Calculated properties

DFT-r2SCAN run on WGeSi in Amm2, Ga substituting for Ge (next to 5 Ge and 5 W), 1 in 8 finished: density of states within about 0.4 eV of the Fermi energy = 0.193 states/eV per atom
DFT-r2SCAN run on AlB2-type tantalum diboride, neutral B vacancy, +0.75% biaxial strain in the (0001) plane, 24-atom supercell finished: density of states within about 0.4 eV of the Fermi energy = 0.255 states/eV per atom
DFT-PBEsol run on C1 N1 Nb1 Ta1 in #156, neutral N on the C site, 36-atom host supercell finished: density of states within about 0.4 eV of the Fermi energy = 0.476 states/eV per atom
DFT-PBEsol run on C1 Mo1 N2 Ta2 in #6 finished: density of states within about 0.4 eV of the Fermi energy = 0.142 states/eV per atom